{"compound": "CoGeO3", "space_group": "Fdd2", "method": "r2SCAN+U", "crystal density [g/cc]": 5.66, "energy above the lowest-energy combination of other phases [meV atom⁻¹]": 107}
{"compound": "MnCl2·H2O", "space_group": "Pnma", "method": "r2SCAN+rVV10", "crystal density [g/cc]": 2.59, "energy above the lowest-energy combination of other phases [meV atom⁻¹]": -6, "cohesive energy [eV/atom]": 3.66}
{"compound": "Y2PtTl", "space_group": "P4/mmm", "method": "r2SCAN meta-GGA", "crystal density [g/cc]": 9.67, "energy above the lowest-energy combination of other phases [meV atom⁻¹]": 10, "cohesive energy [eV/atom]": 4.92, "Fermi-level density of states [per eV per atom]": 0.64}
{"compound": "SnLiTeI", "space_group": "P3m1", "method": "r2SCAN+rVV10", "crystal density [g/cc]": 4.90, "energy above the lowest-energy combination of other phases [meV atom⁻¹]": 31, "cohesive energy [eV/atom]": 3.05}
{"compound": "CdAuLu", "space_group": "P-62m", "method": "r2SCAN meta-GGA", "crystal density [g/cc]": 12.41, "energy above the lowest-energy combination of other phases [meV atom⁻¹]": -18, "cohesive energy [eV/atom]": 3.61, "Fermi-level density of states [per eV per atom]": 0.57}
{"compound": "BaSbO3", "space_group": "Fm-3m", "method": "r2SCAN meta-GGA", "crystal density [g/cc]": 6.68, "cohesive energy [eV/atom]": 4.82}
{"compound": "TaLuO4", "space_group": "I4_1/amd", "method": "r2SCAN meta-GGA", "crystal density [g/cc]": 8.26, "energy above the lowest-energy combination of other phases [meV atom⁻¹]": 156, "cohesive energy [eV/atom]": 7.31, "measured": "TaLuO4 (phase not stated): density 9.75 g/cm³"}
{"compound": "CoS", "space_group": "F-43m", "method": "r2SCAN meta-GGA", "crystal density [g/cc]": 4.26, "cohesive energy [eV/atom]": 4.35, "measured": "CoS (P63/mmc): density 5.95 g/cm³, cohesive energy 4.1 eV per atom"}
{"compound": "Mo3Ta2", "space_group": "I4/mmm", "system": "no spin", "method": "r2SCAN+rVV10", "crystal density [g/cc]": 13.22, "cohesive energy [eV/atom]": 7.14, "Fermi-level density of states [per eV per atom]": 0.548}
{"compound": "NaBi3S5", "space_group": "C2/m", "method": "DFT (PBE)", "crystal density [g/cc]": 5.68, "cohesive energy [eV/atom]": 3.20}
{"compound": "PtRb2O2", "space_group": "Immm", "system": "no spin", "method": "r2SCAN meta-GGA", "crystal density [g/cc]": 6.95, "cohesive energy [eV/atom]": 3.70}
{"compound": "PbBO3", "space_group": "R-3", "method": "r2SCAN meta-GGA", "crystal density [g/cc]": 6.88, "cohesive energy [eV/atom]": 5.37}
{"compound": "Ba7O4I6", "space_group": "C2/m", "method": "r2SCAN+rVV10", "crystal density [g/cc]": 4.88, "cohesive energy [eV/atom]": 4.55}
{"compound": "Mo2CaO4", "space_group": "I4_1/amd", "method": "r2SCAN+U", "crystal density [g/cc]": 5.51}
{"compound": "TiKCl3", "space_group": "C2/m", "method": "r2SCAN+U+rVV10", "crystal density [g/cc]": 2.53, "energy above the lowest-energy combination of other phases [meV atom⁻¹]": -17}
{"compound": "LiLa2NbO6", "space_group": "R-3", "method": "r2SCAN meta-GGA", "crystal density [g/cc]": 6.22, "energy above the lowest-energy combination of other phases [meV atom⁻¹]": 25, "cohesive energy [eV/atom]": 6.59}